Simulation summary

According to PBE0-D3(BJ) on r2SCAN+rVV10 geometries, the reaction Si-OH + HCl → Si-Cl + H2O of one molecule with one Si-OH bond in amorphous SiO2 (OH/Si = 1/6, modeled as Si36O75H6) (local environment of one typical 1.62 Å bond: 4 O around the attacked Si, 1 H and 1 Si on the leaving O, whose remaining bond makes 122° with that bond) (remark: the glass is a bond-switching model; leaves out any barrier to the bond's final parting) has a theoretical gap of the cell at Γ (at the transition state) of 6.34 eV. At the HSE06 level, O-site F in amorphous In-Ga mixed oxide ([In]:[Ga] = 2:1) (threefold O site in the pristine host with Ga at 1.90 Å and In at 2.03 and 2.18 Å, EF = EC, ½F2 and ½O2 as references) (remark: a learned potential made the glass; not checked against measurements; one site in one model) shows a formation energy (charge +1) of -1.40 eV. At the HSE06 on r2SCAN+rVV10 geometries level, monoclinic Hf0.5Zr0.5O2, space group P21/c, doped with strontium (3.12% of cation sites) and containing 1.56% compensating oxygen vacancies (epitaxially strained to the (111) plane of the polar phase at -1% biaxial strain, in its own lowest-energy orientation, single Zr16Hf15SrO63 SQS) (remark: not checked against measurements; the monoclinic phase is strongly distorted) shows a theoretical band gap (counting any defect levels) of 5.43 eV. At the r2SCAN on r2SCAN+rVV10 geometries level, a C atom (in C11H13Hf; bonded to H, 2 C and Hf; one of 10 alike) of reacted HfCp2Me2 (split into C11H13Hf (on O) and CH3 (on Si)) on dried non-crystalline SiO2 with strained, surface-exposed Si and free OH at an areal density of 1.4 nm⁻² (θ = 0.69 nm⁻²) (remark: one small patch, and a learned potential made the glass; the surface is metastable, as it has a lower form; other products may be lower) shows a Bader charge of C (ground state) of -0.17 e, a Bader charge of C (with the core hole, counting its charge) of -1.26 e, an adsorbate's gain of Bader electrons with the core hole (which overstates the charge transfer) of 0.10 and a range of the initial-state C 1s shifts over the like atoms (highest less lowest) of 0.39 eV.